DFT results

DD-r2SCANH with spin-orbit coupling predicts that ordered Ag2GeTe0.25SeS1.75 [P1] has a theoretical E_gap of 1.43 eV.